Calculated properties

| Crystal | Space group | System | Theory | Remark | Result |
|---|---|---|---|---|---|
| PtCu6 | R-3 | - | PET-OMAD-S (machine-learned potential) | - | ΔH_f -0.08 eV/atom |
| CaIrSn | P-62m | (10-10) surface, 6.2 Å film | HSE06 | - | computed band gap 0.00 eV |
| Ti2Co2Pd | P4/mbm, no. 127 | - | PET-OMat-S (machine-learned potential) | without LO-TO splitting | maximum zone-center phonon frequency (no LO-TO splitting) 276 cm^-1 |
| Na3Sr2CaSb2Bi(010) | Amm2, no. 38 | 7.0 Å thick | HSE06 | - | conduction band minimum below the vacuum level 2.45 eV |
| Cs2ZnPo2 | C2/c | - | HISS | - | computed largest energy gap near the Fermi level 2.326 eV; computed E_LUMO − E_HOMO 2.326 eV |
| Ge9C | Cm, no. 8 | - | r2SCAN | - | minimum nearest-neighbour distance 2.012 angstrom |
| SrLaIn | P63/mmc, no. 194 | neutral La on the In site, 36-atom host supercell, chemical potentials taken from the elemental phases | N12 | doubtful: it includes the strain energy of another functional's geometry | E_form 2.71 eV |
| V3Mo | Fm-3m, no. 225 | neutral vanadium monovacancy (next to 4 Mo and 4 V), supercell of 32 atoms | HSE12 | - | mean density of states in a window of roughly ±0.4 eV centred on E_F 0.905 states/eV per atom |
| AsTe2 | P21, no. 4 | Bi at the Te position (site 2 of 4), 1 of 24 replaced | r2SCAN+D3(BJ) | - | computed E_LUMO − E_HOMO 0.000 eV |
| Ca2GdYLi4Pb4 | C2/m | - | PET-OMat-S (machine-learned potential) | - | shear modulus (VRH average) 26.80 GPa; VRH-averaged elastic modulus E 64.47 GPa; highest Gamma-point phonon wavenumber of the calculated cell 367.7 cm^-1; energy relative to the composition-weighted average of CaYLi2Pb2 and CaGdLi2Pb2 in their P-3m1 forms 0.174 meV/atom; VRH Poisson's ratio 0.203; isotropic aggregate V_P 3.354 km s⁻¹ |
| Y3AgCu2(110) | P4/mmm, no. 123 | 9.8 Å thick | N12 | - | workfunction 2.98 eV |
| W2S2SeTe | Cm | sheet, 1 layer | LDA | doubtful | ionization potential (IP) 5.70 eV |